Computed values

Fe$_{2}$Co$_{3}$Ni$_{3}$ (P4mm, tetragonal), +1.5% biaxial strain in the (001) plane
functional: EAM (force field)
E$_{strained}$ − E$_{unstrained}$: 1.627 meV/atom
mean biaxial stress (tension positive): 1.420 GPa

tetragonal SnP, -3% biaxial strain in the (001) plane
functional: WC
DOS within ~0.2 eV of E$_{F}$: 0.229 states/eV per atom
average v$_{F}$: 14.10 10⁵ m/s
E$_{strained}$ − E$_{unstrained}$: 27.99 meV/atom
mean biaxial stress (tension positive): -7.160 GPa

PdAg$_{3}$ (I4/mmm, tetragonal), -1.5% uniaxial strain along [001]
functional: PBE
lowest Γ-point phonon frequency excluding acoustic modes (imaginary reported as negative): 115.8 1/cm

YGaO3 (P3m1)
functional: RPBE
remark: doubtful: it relaxed to a cell whose proportions differ from the given one's by over 8%
elastic constant C$_{13}$: 8.19 GPa
elastic constant C$_{33}$: 6.17 GPa
elastic constant C$_{44}$: 10.94 GPa
Poisson's ratio (Hill): 0.215
longitudinal sound velocity v$_{l}$ (polycrystalline): 3.905 km s⁻¹
shear sound speed (polycrystalline): 2.354 km s⁻¹

InBN$_{2}$ (P3m1, trigonal)
functional: PBE
directional harmonic mean hole mass ⟨1/m$_{h}$*⟩⁻¹: 0.347 m_0

Al$_{2}$NP (P3m1, trigonal)
functional: PBEsol
remark: doubtful
elastic constant C$_{44}$: 49.20 GPa
Poisson's ratio (Hill): 0.296
hardness (Vickers, empirical estimate): 8.318 GPa
longitudinal sound velocity v$_{l}$ (polycrystalline): 8.322 km s⁻¹
shear sound speed (polycrystalline): 4.476 km s⁻¹
Θ$_{D}$ (elastic): 604.1 K

WMo3S2Se6 (Cm), -1.5% biaxial strain in the (100) plane
functional: PET-MAD-S 1.6+D3(BJ) (machine-learned potential)
E$_{strained}$ − E$_{unstrained}$: 6.725 meV/atom
mean biaxial stress (tension positive): -3.546 GPa

Ti$_{4}$Co$_{7}$Ge$_{6}$ (Im$\bar{3}$m, cubic), +6.75% shear strain between [110] and [001]
functional: PBEsol
DOS within ~0.4 eV of E$_{F}$: 0.647 states/eV per atom
E$_{strained}$ − E$_{unstrained}$: 21.84 meV/atom
shear stress component: 8.091 GPa